{"formula": "methylated amorphous SiO2 (a model of SiOCH), with 2.8 Si-CH3 and 1.4 OH per nm²", "case": "reaction O-H* + SiCl4 → O-SiCl3* + HCl, 1.45 nm² cell", "xc": "HSE06-D3(BJ)//r2SCAN+rVV10", "remark": "not checked against measurements; one patch of a glass that a learned potential made; the slab may have a lower form", "reaction energy before product desorption, relative to the separated reactants [eV]": -0.88, "reaction energy including product desorption, relative to the separated reactants [eV]": -0.60, "by-product desorption energy [eV]": 0.28}
{"formula": "fluorinated α-Al₂O₃(0001), θ(F) = 15.3 nm⁻²", "case": "ligand transfer F* + AlCl3 → Cl* + AlFCl2, which hands Cl to a top Al atom (originally bonded to 3 O and 3 F), A = 1.37 nm² per surface cell", "xc": "rev-vdW-DF2//r2SCAN+rVV10", "remark": "not checked against measurements; a surface atom is also pulled from its site; the product has a lower form", "reaction energy at infinite separation of both reactants and products [eV]": 2.26, "E_des of the gaseous product [eV]": 1.49}
{"formula": "loss of one H atom from adsorbed Ir(CH₂CHCH₂)(CO)₃ to the Al/Ir-terminated IrAl(110) surface, leaving Ir(CH₂CHCH)(CO)₃* and H*", "xc": "optB88-vdW//rev-vdW-DF2", "remark": "this method puts whole depositions too far uphill", "reaction energy E_rxn, non-interacting separate adsorbates [eV]": 0.18}
{"formula": "reaction Ti(C6H6)2* → Ti(cyclo[CCHCHCHCHCH])(C6H6)* + H* on Si-terminated C54-TiSi2(111) precovered with 15.4 Si per nm²", "case": "lateral cell area: 1.82 nm²", "xc": "rev-vdW-DF2", "remark": "this method puts whole depositions too far uphill; the surface itself rearranges; the layer rearranges into a lower form than its reference; the layer is metastable", "reaction energy E_rxn, non-interacting separate adsorbates [eV]": -1.17}
{"formula": "decomposition CH₃N(CH₂)CH₂CH(CH₃)O* → CH₃CH(O)CH₂N(CH₂)CH₂* + H* over Ni-terminated δ-Ni₂Si(100), indexed with b < a < c", "xc": "optB88-vdW//rev-vdW-DF2", "remark": "not checked against measurements", "reaction energy E_rxn, non-interacting separate adsorbates [eV]": 0.20}
{"formula": "bare W(110)", "case": "reaction BuSH → SBu* + H* (by S-H scission; BuSH = butanethiol), 1.13 nm² cell", "xc": "rev-vdW-DF2//r2SCAN+rVV10", "remark": "not checked against measurements", "reaction energy before product desorption, relative to the separated reactants [eV]": -3.41}
{"formula": "CoF₂* → CoF* + F* on Co(0001)", "xc": "rev-vdW-DF2", "remark": "this method puts whole depositions too far uphill", "reaction energy E_rxn, non-interacting separate adsorbates [eV]": -0.02}
{"formula": "elementary step CH₃C* → CH₃* + C* on NiAl(110) with mixed Al/Ni termination", "xc": "optB88-vdW//rev-vdW-DF2", "remark": "not checked against measurements", "reaction energy E_rxn, non-interacting separate adsorbates [eV]": 0.73}
{"formula": "surface reaction SiF₃I* → SiF₂I* + F* on the Si-terminated MnP-type RhSi(011) surface (axes b < a < c)", "xc": "rev-vdW-DF2", "remark": "not checked against measurements", "reaction energy E_rxn, non-interacting separate adsorbates [eV]": -1.28}
{"formula": "loss of one H atom from adsorbed CH₃NHCH to the Al/Co-terminated CoAl(110) surface, leaving CH₃NHC* and H*", "xc": "optB88-vdW//rev-vdW-DF2", "remark": "not checked against measurements", "reaction energy E_rxn, non-interacting separate adsorbates [eV]": -0.95}
{"formula": "Si(111) terminated with one H per outermost Si atom", "case": "etch step (*Si)SiH3 → *SiH + SiH2(g) (SiH2 leaving), A = 1.15 nm² per surface cell", "xc": "r2SCAN+rVV10", "remark": "this method missed its lab check on desorption; a structure isn't fully relaxed", "net reaction energy after product desorption [eV]": 2.99}
{"formula": "clean Ru(0001)", "case": "reaction [I]* + HfCl4 → Cl* + [I]HfCl3 at a full inhibitor layer of iodoethane (bound by EtI → C2H4* + I* + ½ H2; 2.5 per nm²), slab cell with a surface area of 1.57 nm²", "xc": "rev-vdW-DF2//r2SCAN+rVV10", "remark": "not checked against measurements", "reaction energy including product desorption, relative to the separated reactants [eV]": 1.34}